DFT results

Cd2ZnSe3 (I-4m2), -3% biaxial strain in the (001) plane by MACE-MPA-0+D3(BJ) (machine-learned potential) => strain energy Es 6.124 meV atom⁻¹, direction-averaged in-plane stress σip (positive for tension) -1.296 GPa
MnWCoNi (Fmmm), biaxial ε∥ = +0.75%, (001) plane by PET-OMAD-S (machine-learned potential) => strain energy Es 2.203 meV atom⁻¹, direction-averaged in-plane stress σip (positive for tension) 4.038 GPa